loss of one I atom from adsorbed MoO₂I₂ to the Mo(321) surface, leaving MoO₂I* and I*, at a silicon precoverage of 5.4 atoms per nm², A = 1.11 nm²
functional: harmonic transition-state theory on r2SCAN+rVV10//rev-vdW-DF2
remark: the same calculation in rev-vdW-DF2 missed its lab check on clean surfaces' barriers; may be too fast, as any rise to the separated fragments isn't counted
log10 of the reaction probability per gas-surface collision at 300 °C: 0.0